Simulation summary

[r2SCAN+rVV10] monoclinic Bi3PS3Te3 [Pm]: ρ_calc = 6.502 g/cm³, mean nearest-neighbour distance = 2.749 angstrom, lattice constant a = 7.167 angstrom, length of lattice vector b = 4.044 angstrom, lattice constant c = 10.37 angstrom, conventional-cell β = 104.9 deg
[DFT-PBEsol] tetragonal In2SmO4Cl [P4/mmm]: ρ_calc = 6.435 g/cm³, mean nearest-neighbour distance = 2.300 angstrom, lattice constant a = 3.855 angstrom, lattice constant c = 8.327 angstrom, ⟨dNN⟩ (In site, 4-fold coordination) = 2.118 angstrom